First-principles data

According to DFT (r2SCAN), substitutional Sb on the Si site at the CSL interface of B20-type CoSi(001) against O-terminated α-quartz SiO2(0001) (solute on an Si site, 1.3 Å from the interface, 1.54 nm²/solute, 8:7 matched surface cells, rotated 0°, SiO2 strained by 2.9%/1.8%) (remark: not checked against measurements; an idealized interface, with no sites tried inside the SiO2; the partner has distorted; the host has moments that may be an artifact; the interface was relaxed in a higher electronic state) has an impurity segregation energy with respect to a substitutional lattice site in bulk CoSi (negative if bound) of -1.69 eV.